UNi2Ge2 (I4/mmm) was studied in DFT-PBEsol, where its net magnetic moment μ equals 0.00 μB/atom.
Within r²SCAN+U, Rb7Fe2F11 (C2/c) is found to have a net magnetic moment μ of 0.00 μB/atom.
Within DFT-HSE06, MgAgAs-type LuPtSb is found to have a net magnetic moment μ of 0.00 μB/atom.
Within DFT-r2SCAN, CsMgAlF6 (F-43m) is found to have a net magnetic moment μ of 0.00 μB/atom.
VF4 (P21/c) was studied in r²SCAN+U+rVV10, where its net magnetic moment μ equals 0.00 μB/atom.
Na3CuGe4 (Pmmn) was studied in DFT-PBE, where its net magnetic moment μ equals 0.00 μB/atom.
Within r²SCAN+U, Ca2CoSiO6 (P21/c) is found to have a net magnetic moment μ of 0.00 μB/atom.
Within DFT-r2SCAN, HfW2C3 (P-3m1) is found to have a net magnetic moment μ of 0.00 μB/atom.